Computed values

## Sb2Se2Te, ultrathin sheet
GGA-PBE results
calculated direct gap Eg,dir: 1.069 eV